Simulation summary

the aqueous oxidation of the Si-H bond of Si(SiH3)2F-H (a cluster model of silicon) by H2O2, 3 further explicit waters, etchant at 1 mol/L, multistep oxidation | PBE0-D3(BJ)/SMD//B3LYP-D4 (remark: this method missed its lab check) | Gibbs free energy of activation ΔG‡ at 25 °C for the greatest climb from the reactants or any previously reached minimum 93.0 kJ mol⁻¹ | decadic logarithm of the Eyring–Polanyi rate per bond in s⁻¹ at 25 °C with etchant at 1 mol dm⁻³ -3.5
the reaction MoCpN* → MoN* + (Cp)* on Mo(111) | r2SCAN+rVV10//rev-vdW-DF2 (remark: this method puts whole depositions too far uphill) | surface reaction energy ΔE, each adsorbate in its own cell 0.46 eV
gaseous BH3(NCMe), name: (acetonitrile)trihydridoboron | ωB97X-D3(BJ) | q_Hirshfeld(B) -0.07 e | Hirshfeld atomic charge of each terminal H bound to the B centre -0.09 e | Hirshfeld charge on the acetonitrile ligand 0.33 e
TiAlN2 [I41/amd], Cu on Ti's site, an ordered alloy | DFT (r2SCAN) (remark: not checked against measurements) | Cu impurity formation energy, referenced to bulk Cu and bulk Ti 4.23 eV
InGaZnO₄ (amorphous, quench rate = 270 K/ps), Ga atom (bonded to 4 O at 1.83 to 1.87 Å), pristine, quenched model 3 | r2SCAN with semicore states (remark: such values missed their lab check; a learned potential made the glass; the sign means little, as η is near 1) | gallium-71 quadrupolar coupling C_Q -17.1 MHz
aqueous conversion of [Cu(C7H3NO4)(H2O)2] (square pyramidal, doublet, ligand bound by 2 carboxyl O and 1 ring N) to [Cu(C7H3NO4)(H2O)3] (octahedral, doublet, ligand bound by 2 carboxyl O and 1 ring N), balanced by liquid water; ligand, in any protonation state: dipicolinate | ωB97M-V/SMD//B3LYP-D4 with no outer waters (remark: not checked against measurements) | standard ΔG at 25 °C 4.5 kJ mol⁻¹
VSi₂ [P6₂22], self-supporting film (orientation (0001), thickness 0.42 nm), thickness 2 ML, temperature 300 K, current direction [101̄0] | RPBE on rescaled r2SCAN geometries (remark: not checked against measurements) | conductance per unit width in the ballistic limit (Fermi energy shifted by -0.2 eV) 2.62 G₀/nm | conductance per unit width in the ballistic limit (Fermi energy shifted by -0.1 eV) 1.87 G₀/nm | conductance per unit width in the ballistic limit (Fermi energy shifted by +0.1 eV) 2.16 G₀/nm | conductance per unit width in the ballistic limit (Fermi energy shifted by +0.2 eV) 2.70 G₀/nm
a-Al₂O₃ with OH coverage of 7.2 nm⁻², Cl atom (bonded to Si; accepting an H bond from O) of intact adsorbed SiHCl3, adsorbate coverage of 0.90 per nm² | PBEsol ΔSCF on r2SCAN+rVV10 geometries (remark: its lab check passed, but had no case like this; one small patch, and a learned potential made the glass; the surface is metastable, as it has a lower form; at best metastable, as a reacted form is lower; a bond of the surface opens) | Cl 2p3/2 binding energy (referenced to the vacuum level of the adsorbate-free surface, calibrated to one measured line) 203.66 eV
reaction chain-C6* → CCCCC* + C* on Al/Rh-terminated RhAl(110), chain-C6: a chain of bare carbon atoms | rev-vdW-DF2 (remark: this method missed its lab check) | activation energy (Ea) relative to the adsorbed reactant state 2.46 eV
decomposition of surface-bound CH₃CHCH₂ to surface-bound CH₂CHCH₂ and hydrogen adatom on Cu(111) | r2SCAN+rVV10//rev-vdW-DF2 (remark: the same calculation in rev-vdW-DF2 missed its lab check) | activation energy (Ea) relative to the adsorbed reactant state 0.93 eV | energy of the activated complex relative to the reactant in the gas phase 0.26 eV
SiO₂ on Si₀.₇₅Ge₀.₂₅(110) coherently strained to Si, Si dangling bond (backed by three Si, a centre of the Pb family) near the interface, 0.7 Å into the Si0.75Ge0.25 from interface 2, total charge 0, reaction: Si• + H2 → Si-H + H | LC-ωPBE (remark: one path at one site in one model; the released atom ends up bonded, not free; the same calculation in HSE06 missed its lab check) | Ea,fwd 1.08 eV | reverse barrier 0.51 eV | ΔE_rxn 0.58 eV
Hf(HBr)(NH)Br adsorbed on Hf/N-terminated HfN(100) | r2SCAN+rVV10//rev-vdW-DF2 (remark: the same calculation in rev-vdW-DF2 missed its lab check; the program warned about an electronic state) | E_form using solid Hf and HBr, NH₃ and H₂ gases as references -4.24 eV
Ga₂O₃ in the amorphous phase, O atom (bonded to 3 Ga; 3.54 Å from the defect) at interstitial H (charge -1; as H on metal; nearest metals Ga at 1.5 Å, Ga at 2.9 Å, Ga at 2.9 Å, Ga at 3.0 Å and Ga at 3.3 Å) | LAK on r2SCAN geometries (remark: such values missed their lab check; a learned potential made the glass; usually not the lowest form at this charge) | ¹⁷O QCC (C_Q) 5.61 MHz
bare monoclinic-phase ZrO₂ (1̄11) substrate, F atom (bonded to Zr of the surface; one of 2 alike) of reacted NF3 (split into NO (with O from the slab, with no bond to the surface) and 3 × F (on Zr)), adsorbate coverage of 0.75 per nm² | r2SCAN+rVV10 (remark: other products may be lower) | bond length between adsorbate F and surface Zr 2.07 Å | Δz above the uppermost heavy atom of the adsorbate-free surface 0.7 Å
C interstitial at the coincidence-site-lattice interface between IrAl(110) and Ta-terminated TaN(0001) with the WC structure, areal solute density 1/1.14 nm⁻², commensurate 9:16 surface cells, θ = 5.9°, ε(TaN) = -0.4%, -4.2% | DFT-PBEsol (remark: the same calculation in r2SCAN missed its lab check; an idealized interface, with no sites tried inside the TaN; the conductor would break within itself first) | Rice-Wang embrittlement energy per solute atom, signed negative for embrittlers and positive for cohesion enhancers, solute ending up on the TaN fracture surface -0.61 eV
(2×1)-reconstructed Si(100) surface with each dimer atom capped by one F, surface Si atom (bonded to 2 F and 2 Si; 1.5 Å below the adsorbate-free surface's top heavy atom) beside reacted GaMe3 (split into C2H6Ga (on Si) and CH3 (on Si)), adsorbate coverage of 0.85 per nm² | HSE06 ΔSCF on r2SCAN+rVV10 geometries (remark: its lab check passed, but had no case like this; other products may be lower) | Si 2p3/2 binding energy (referenced to the vacuum level of the adsorbate-free surface, calibrated to one measured line) 108.27 eV | binding energy offset of the silicon 2p3/2 photoemission peak from the substrate's own peak 2.55 eV
Al₃Li [Pm3̄m], atomic site-swapping disorder, chemical long-range order 0.74 on a scale from 0 for random to 1 for ordered | DFT-PBEsol | RMS atomic displacement from lattice sites 0.03 Å | largest principal strain against the perfect crystal at equal volume (in any cell, uncertain by up to 2 points) 0.4 %
MoNCl₂* → MoCl₂* + N* on the Mo/N-terminated β-Mo₂N(001) surface | rev-vdW-DF2 (remark: the saddle has no imaginary mode on a rigid slab; an earlier saddle may be higher) | Mo-N bond length in the transition state (breaking bond) 3.17 Å | net adsorbate charge at the transition state from Bader analysis -1.55 e | zero-point energy contribution to the forward activation barrier -0.04 eV
amorphous SiO₂ with 4.1×10¹⁴ OH/cm², reaction Mo(cht)(CO)3 → Mo(cht)(CO)2* + CO (Mo(cht)(CO)3 = tricarbonyl(cycloheptatriene)molybdenum) at a full inhibitor layer of acetic acid (bound by AcOH + OH* → C2H3O2* + H2O; 3.4 per nm²), simulation cell cross-section 1.45 nm² | ωB97M-V//r2SCAN+rVV10 (remark: not checked against measurements; a spectator ligand has slipped on or left its metal; one patch of a glass that a learned potential made; the separated products may be too high; the slab has a lower form) | reaction energy including product desorption, relative to the separated reactants 1.52 eV
a-HfO₂-coated a-Al₂O₃, Al atom (bonded to 5 O at 1.82 to 1.97 Å; 1.6 Å from the defect's centre; 0.1 Å into the amorphous HfO2 from the interface) at an O vacancy (charge +1; spin moment 1 μB; 1.7 Å into the amorphous HfO2 from the interface) in a stack | PBEsol ΔSCF on HSE06 geometries (remark: atoms' shifts narrowly missed their lab check; one small model of the interface; includes a wider rearrangement of the stack; the carrier is trapped on other atoms nearby; the frozen core made Al's shifts 12% off in test molecules; the band offset between the layers probably has the wrong sign) | ΔE_init(Al 2p) relative to the mean binding energy inside defect-free a-Al₂O₃ 0.69 eV | Al 2p CLS, screening part (ref. mean line inside defect-free a-Al₂O₃) -0.29 eV
hydroxylated h-La₂O₃(0001) with 10.0 OH nm⁻², reaction O-H* + SiMe3(NMe2) → O-SiMe3* + HNMe2 (SiMe3(NMe2) = (dimethylamino)trimethylsilane), simulation cell cross-section 1.20 nm² | r2SCAN+rVV10 (remark: the slab has a lower form; the surface has many forms, and lower ones may exist) | Si-O distance of the bond formed in the reaction, in the product geometry 1.62 Å
a-InGaZnO (In:Ga:Zn = 2:1:1), Ga atom (bonded to 4 O; 2.91 Å from the defect) at an O vacancy (charge 0; the missing O was bonded to 1 In, 1 Ga and 1 Zn; nearest metals Zn at 1.5 Å, Ga at 1.7 Å, In at 2.1 Å, Ga at 2.9 Å and Zn at 3.5 Å) | HSE06 on r2SCAN geometries (remark: such values missed their lab check; a learned potential made the glass) | gallium-71 quadrupolar coupling C_Q 24.7 MHz
one Cu atom on a suspended 1H-MoS₂ monolayer having a single upper-face S vacancy, with 2% biaxial tensile strain, in its adsorbed configuration, reached from the upper face | r2SCAN+rVV10 (remark: this method missed its lab check) | z coordinate relative to the sheet's mid-plane 1.74 Å
a free-standing (101) film of 8 cation layers cut from polar orthorhombic (Pca21) HfO2, polar axis c, with 2 H2O taken up on each face and 1 × (H⁺ taken off on the positive face and H⁺ added on the negative face) per 36 Å² cell | one-shot HSE06 on r2SCAN+rVV10 orbitals and geometries (remark: not checked against measurements) | specific surface energy (mean of both faces, relative to the crystal and free H2O at 0 K) 0.23 J/m^2 | E_rel w.r.t. monoclinic P21/c bulk and H₂O(g) at 0 K 136.7 meV per cation | bulk energy of the parent phase with respect to monoclinic P21/c bulk 71.9 meV per cation | reaction energy per cell of the bare film taking up H₂O (negative when exothermic) -7.736 eV